Formula, Space group, System, Functional, Workfunction [eV]
Fe2Al2Ge, I4/mmm, (107) surface, r²SCAN, 4.24
NbMoAs2, P21/m, (210) surface, r²SCAN, 4.37